First-principles data

Calculations on the (100) surface plane of V₂Ta₃C₅ in C2/m (film thickness 13.3 Å) with r²SCAN yield a DOS within ~0.2 eV of E_F of 0.340 states/eV per atom.

Calculations on the (010) surface of Ti3VC2N2 in C2/m (4.5 Å film) with r2SCAN+D3(BJ) (remark: doubtful: the average over energy may be far from the value at the Fermi level itself, and can even change the other way) yield a DOS within ~0.2 eV of E_F of 0.409 states/eV per atom.

Calculations on the (110) surface of ScHfN2 in P4/mmm (4.5 Å film) with r²SCAN yield a DOS within ~0.2 eV of E_F of 0.377 states/eV per atom.

With GGA-PBEsol, we obtain for the (010) surface plane of Bi₂Rh in P2₁/c (film thickness 10.2 Å) a DOS within ~0.2 eV of E_F of 0.524 states/eV per atom.

Calculations on PdMn₂Hf₃ in P4/mmm with BEEF-vdW yield a DOS within ~0.2 eV of E_F of 0.495 states/eV per atom.

With r²SCAN, we obtain for the (001) surface plane of CrW in P4/nmm (film thickness 18.0 Å) a DOS within ~0.2 eV of E_F of 0.833 states/eV per atom.

With vdW-DF3-opt2, we obtain for the (101̄1) surface plane of Zn₄Pd₂Pt₃ in P3̄m1 (film thickness 10.1 Å) a DOS within ~0.2 eV of E_F of 0.358 states/eV per atom.

Calculations on CuPdHf in P4/mmm with HSE yield a DOS within ~0.2 eV of E_F of 0.316 states/eV per atom.